DFT results

La₂Ag [I4/mcm, #140] | DFT (r2SCAN) | volume-normalized absorption cross section of a small nanosphere in water (400–700 nm) 22 μm²/μm³ | volume-normalized absorption cross section of a small nanosphere in water (700–1350 nm) 3.5 μm²/μm³